Computed values

1. FeAcN2 [P3121, #152]: r2SCAN + SOC MCA constant -0.31 MJ/m³, E_MAE -0.12 meV per magnetic atom
2. RhZr2Ge2 [C2/m, #12]: r²SCAN atomic volume 17.7 Å^3/atom